Simulation summary

When ZrSi3 [P4/mmm] is calculated with DFT (r2SCAN), the magnetic moment is 0.00 μB per atom. When BaNi4O8 [P-3m1] is calculated with r²SCAN+U, the magnetic moment is 0.00 μB per atom. When Be₃Zn₄Se₇ [R3] is calculated with r²SCAN+rVV10, the magnetic moment is 0.00 μB per atom. When InSb₂Se₃ [P-3m1] is calculated with r²SCAN+rVV10, the magnetic moment is 0.00 μB per atom. We ran r²SCAN+rVV10 on Pt3CTe [Pc] and found that its magnetic moment is 0.00 μB per atom. We ran DFT (r2SCAN) on Nb3Ru [P4/mmm] and found that its magnetic moment is 0.00 μB per atom. When PdCoS₂ [Pmmm] is calculated with DFT (r2SCAN), the magnetic moment is 0.00 μB per atom. We ran r²SCANh on γ-tritin tetranitride and found that its magnetic moment is 0.00 μB per atom. When iron tribromide [R-3c] is calculated with r²SCAN+U+rVV10, the magnetic moment is 0.00 μB per atom. When La₂CaTe₄ [I-42d] is calculated with DFT (r2SCAN), the magnetic moment is 0.00 μB per atom. When YNi2F7 [P21/c] is calculated with r²SCAN+U, the magnetic moment is 0.00 μB per atom. We ran r²SCAN+rVV10 on Au₂SrBaAs₂ [Pnnm] and found that its magnetic moment is 0.00 μB per atom. When Ti6Fe7Zn5 [P-3m1] is calculated with DFT (r2SCAN), the magnetic moment is 0.45 μB per atom. When V₂IrO₅ [P1] is calculated with r²SCAN+U, the magnetic moment is 0.50 μB per atom. When zinc blende aluminum monophosphide is calculated with r²SCANh, the magnetic moment is 0.00 μB per atom. We ran DFT (r2SCAN) on Ag₂Pd₂Ni [R-3m] and found that its magnetic moment is 0.00 μB per atom. When tetradymite-type Sb2Te2Se [R-3m] is calculated with r²SCAN+D4, the magnetic moment is 0.00 μB per atom. We ran r²SCAN+rVV10 on SnTi₂O₆ [Pbcn] and found that its magnetic moment is 0.00 μB per atom. We ran r²SCAN+U on AlFe₃Mn₈Li₄O₁₆ [P-4m2] and found that its magnetic moment is 0.78 μB per atom. When La3ScGe3 [Pnma] is calculated with DFT (r2SCAN), the magnetic moment is 0.00 μB per atom. We ran DFT (r2SCAN) on Sr2Zn2SiN4 [Pc] and found that its magnetic moment is 0.00 μB per atom. We ran DFT (r2SCAN) on Ga₂InHf [I-4m2] and found that its magnetic moment is 0.00 μB per atom. When potassium peroxodicarbonate [P2₁2₁2] is calculated with DFT (r2SCAN), the magnetic moment is 0.00 μB per atom. We ran r²SCAN+U on RhMnGdSrO₆ [P2₁] (remark: the magnetic order is undecided) and found that its magnetic moment is 1.00 μB per atom. When HfAl₂Se₅ [P2₁/m] is calculated with r²SCAN+rVV10, the magnetic moment is 0.00 μB per atom. When Cu₂La₂O₅ [Cc] is calculated with r²SCAN+U, the magnetic moment is 0.00 μB per atom. When WTi₃O₈ [Pm] is calculated with r²SCAN+U, the magnetic moment is 0.00 μB per atom. When GeSb₂Se₅ [Pbam] is calculated with r²SCAN+rVV10, the magnetic moment is 0.00 μB per atom. We ran DFT (r2SCAN) on Mg₅SrGe₃ [P6₃/mmc] and found that its magnetic moment is 0.00 μB per atom. When ZrO₅N₂ [Imm2] is calculated with r²SCAN+rVV10, the magnetic moment is 0.00 μB per atom. When Pd₃Ni₂ [P4/nmm] is calculated with DFT (r2SCAN), the magnetic moment is 0.49 μB per atom. When Pt₂Ca₂O₅ [P2₁/m] is calculated with DFT (r2SCAN), the magnetic moment is 0.00 μB per atom.